Computed values

CdBr2(0001) [4H polytype]/PtS2(0001) interface
functional: r2SCAN+rVV10 with HSE06 band edges
valence offset (film less substrate): -2.01 eV
conduction offset (film less substrate): 0.677 eV

Ti3P (P42/n)
functional: DFT-r2SCAN
largest atomic moment: 0.34 μB
magnetisation: 0.00 T
size of the spin polarisation at Fermi level: 0.00 %
lead of parallel spins over the best other order: -5 meV per magnetic atom

P42/mnm TaO2(100) on Fm-3m NdTe(100)
functional: r2SCAN+rVV10
work of separation: 0.978 J/m²
shortest distance across: 2.23 Å
contact potential: 1.32 eV

P63/mmc Be(0001) on I-42m Cu2HgSiTe4(001)
functional: r2SCAN+rVV10
remark: this method failed a lab check: work of separation
work of separation: 0.736 J/m²

AlInN2(110) [wurtzite (10-10)]/RbPrSe2(10-11) interface
functional: r2SCAN+rVV10 with HSE06 band edges
remark: 4f levels left out
valence offset (film less substrate): -0.457 eV
conduction offset (film less substrate): -0.457 eV

AlF3(10-11)/rhombohedral Ga2O3(0001) interface
functional: r2SCAN+rVV10 with HSE06 band edges
valence offset (film less substrate): -2.50 eV
conduction offset (film less substrate): 3.61 eV

In0.375Ga0.625As/In0.4375Al0.5625As0.5P0.5 on a (001) In0.375Ga0.625As substrate
functional: HSE06 + SOC
hole barrier from the first layer into the second: 0.470 eV
calculated first layer's gap: 0.743 eV

eta-Mn3N2 (I4/mmm), partner: GaN(10-10)
functional: r2SCAN+rVV10 with HSE06's edges
Schottky barrier for electrons against GaN(10−10) by r2SCAN+rVV10 with HSE06's edges: 1.42 eV
Schottky barrier for holes against GaN(10−10) by r2SCAN+rVV10 with HSE06's edges: 1.82 eV

Pt3Os on an Al2O3 substrate
functional: DFT-r2SCAN
remark: a learned potential made the glass
work function of the parted electrode: 5.21 eV
unrelaxed work of separation: 1.37 J/m²

In3GaN4 (I-42m)
functional: an estimate of the branch point (r2SCAN)
height of the branch point above the valence-band top: 1.35 eV

BiMgZnInO6 (R3)
functional: DFT-r2SCAN
shear modulus: 69 GPa
Young's modulus: 179 GPa

InSe/PbI2 heterobilayer
functional: r2SCAN+rVV10 with HSE06 band edges
remark: this method failed a lab check: barrier for holes
hole barrier from the lower sheet into the upper: -0.346 eV

HfSe2/PtTe2 heterobilayer
functional: r2SCAN+rVV10
remark: unreliable, as it has next to no gap
binding energy: 14.5 meV/Å²
spacing: 3.58 Å
interface dipole: 0.148 eV

Fm-3m YH2(111) on P63mc AlN(0001)A, fit 2
functional: r2SCAN+rVV10
shortest distance across: 1.80 Å

Fm-3m KCl(110) on P4/nmm AcOCl(001), fit 2
functional: r2SCAN+rVV10
work of separation: 0.364 J/m²
shortest distance across: 3.13 Å
interface dipole: -1.14 eV

In0.3125Ga0.6875As0.375Sb0.625/AlAs0.5Sb0.5 on a (001) InAs substrate
functional: HSE06 + SOC
electron barrier from the first layer into the second: 0.553 eV
hole barrier from the first layer into the second: 0.491 eV
calculated first layer's gap: 0.308 eV
calculated second layer's gap: 1.35 eV

Fm-3m Rh(100) on P21/c HfO2(10-1)
functional: r2SCAN+rVV10
remark: this method failed a lab check: work of separation
work of separation: 1.64 J/m²

YbHg(111)/AlSb(111)A interface, lattice match 3
functional: r2SCAN+rVV10 with HSE06 band edges
remark: this method failed a lab check: a barrier's change between two metals on one substrate
electron barrier: 1.07 eV
hole barrier: 0.489 eV

Sc2C(01-11)/WSi2(001) interface
functional: r2SCAN+rVV10
work of separation: 3.71 J/m²
shortest distance across: 1.81 Å
contact potential: -1.42 eV

Y2O2(O2) (P21/c)
functional: DFT-r2SCAN
density: 4.63 g/cm³
energy above competing phases: 170 meV/atom
cohesive energy: 6.33 eV/atom

F-43m ZnS(111)B on P-3m1 La2O3(0001), fit 2
functional: r2SCAN+rVV10 with HSE06 band edges
valence offset (film less substrate): 0.369 eV
conduction offset (film less substrate): -1.50 eV

PbHfO4 (P2/c), partner: Ag(001), face: (1 0 -1)
functional: r2SCAN+rVV10
work of adhesion to Ag(001) by r2SCAN+rVV10: 1.81 J/m²
wetting ratio with Ag(001) by r2SCAN+rVV10: 0.71
energy of the interface with Ag(001) by r2SCAN+rVV10: 1.00 J/m²

Ru(10-11)/LiCl(100) interface
functional: r2SCAN+rVV10
remark: this method failed a lab check: work of separation
work of separation: 0.565 J/m²

As2Te3(001)/As2S3(010) interface
functional: r2SCAN+rVV10
work of separation: 0.258 J/m²
shortest distance across: 2.99 Å
interface dipole: 0.00778 eV